At the HSE06+D3 level, C₁₈H₁₂Br₄ (P1̄, no. 2) (-1.2% biaxial strain parallel to (001)) shows a lattice constant a of 7.244 Å, a lattice constant b of 7.445 Å, a lattice constant c of 9.010 Å, a density of 2.071 g/cm³, a mean distance to the nearest neighbour of 1.232 Å and a shortest distance from H to its first shell of neighbours of 1.080 Å.